Computed values

VScB4 in P6/mmm by GGA-PBEsol → lowest optical-branch frequency at the BZ center (negative for an imaginary mode) 278.6 cm-1, phonon-limited in-plane resistivity ρab at room temperature 8.398 μΩ-cm, phonon-limited electrical resistivity ρc at room temperature 17.73 μΩ-cm, electron-phonon coupling constant λ 0.194, electron MFP at room temperature 19.43 nm
MgTi2O5 (magnesium dititanate) in Cmcm by GGA-PBEsol → lowest optical-branch frequency at the BZ center (negative for an imaginary mode) 85.77 cm-1
In2Sr2Si2PN5 in P1 by GGA-PBEsol → lowest optical-branch frequency at the BZ center (negative for an imaginary mode) 83.50 cm-1, average high-frequency dielectric constant 6.689, direction-averaged n(0) 2.586
AgAuYMg in F-43m by LDA → lowest optical-branch frequency at the BZ center (negative for an imaginary mode) 68.75 cm-1
BeSe (beryllium selenide) in P4/nmm, uniaxial strain ∥ [100]: +1% by rVV10 → lowest optical-branch frequency at the BZ center (negative for an imaginary mode) 123.9 cm-1
Ag2Rb2SeTe in P-6m2 by HSE06 → lowest optical-branch frequency at the BZ center (negative for an imaginary mode) 36.77 cm-1
SrMgPd6 in P4/mmm by PET-MAD-S 1.6 (machine-learned potential) → lowest optical-branch frequency at the BZ center (negative for an imaginary mode) 57.20 cm-1
In6P2As3Sb in P-4m2 by GFN1-xTB (tight binding) → lowest optical-branch frequency at the BZ center (negative for an imaginary mode) -26.73 cm-1
VWMoRu in F-43m by LDA → lowest optical-branch frequency at the BZ center (negative for an imaginary mode) 135.1 cm-1
Fe3VZr2 in R-3m, pressure: 8 GPa by MACE-MPA-0 (machine-learned potential) → lowest optical-branch frequency at the BZ center (negative for an imaginary mode) 130.7 cm-1
SnMg2GeP4 in I-4 by PET-OMAD-S (machine-learned potential) → lowest optical-branch frequency at the BZ center (negative for an imaginary mode) 85.14 cm-1
GaNaSe2 in P-3m1 by PET-OMat-S (machine-learned potential) → lowest optical-branch frequency at the BZ center (negative for an imaginary mode) 97.50 cm-1, average lattice thermal conductivity at room temperature 1.406 W m-1 K-1, lattice thermal conductivity perpendicular to the c axis at room temperature 1.564 W m-1 K-1, lattice thermal conductivity parallel to c (300 K) 1.090 W m-1 K-1, average lattice thermal conductivity of the isotopically pure crystal at room temperature 1.410 W m-1 K-1
Ti3Ge in Pm-3n by r²SCAN → lowest optical-branch frequency at the BZ center (negative for an imaginary mode) 136.2 cm-1
GaHf2Sb3 in P-4m2, pressure: 1.5 GPa by HSE06 → lowest optical-branch frequency at the BZ center (negative for an imaginary mode) 80.72 cm-1
InZn2AgO4 in I-42m, uniaxial strain ∥ [110]: -3% by r²SCAN → lowest optical-branch frequency at the BZ center (negative for an imaginary mode) 46.75 cm-1
PdTl2O2 in Cmc2_1 by GGA-PBEsol → lowest optical-branch frequency at the BZ center (negative for an imaginary mode) 13.54 cm-1